crystal & system & functional & remark & partial charge (Bader) on the reacting silicon at the transition state [e] & partial charge (Bader) on the reacting carbon at the transition state [e] \\
\hline
SiC (4H polytype, (000-1) surface, each top C singly H-terminated) & etch step H2O2(g) → H2O (near the surface, with no covalent bond to it) + O (on the site's neighbour Si and a further C), with the surface's Si-C parted (the first reaction of H2O2 near the C-Si back bond of (*Si)3CH), 0.98 nm² cell & r2SCAN+rVV10 & a structure isn't fully relaxed; on the hexagonally stacked one of this polytype's two terraces; charges from the smooth valence density & 2.78 & -2.15 \\